Compound	Symmetry	Case	Method	Remark	Result
scandium zinc oxide Sc3ZnO	Pm-3m	-	PBEsol	-	formation energy -1.48 eV per atom
CSiSn	Imm2	lattice fixed to that of GeSiC	HSE06	without LO-TO splitting	highest optical phonon frequency at Γ 776 cm⁻¹
Ca2AlTaO6	Fm-3m	-	MACE-MPA-0 (machine-learned potential)	-	Hill-averaged shear modulus G_H 93.63 GPa; modulus of elasticity (Hill average) 237.4 GPa; elastic stiffness constant C11 299.9 GPa; elastic stiffness constant C12 105.9 GPa; elastic stiffness constant C44 91.44 GPa; maximum zone-centre phonon frequency ω_max of the modelled cell 876.2 cm⁻¹
potassium silver carbide KAgC2	P4/mmm	under biaxial strain of -2.25% in the (110) plane, other dimensions fixed	HISS	-	theoretical smallest direct gap 3.881 eV; E(ε) − E(0) 13.53 meV/atom; ⟨σ_∥⟩ (tension positive) -4.228 GPa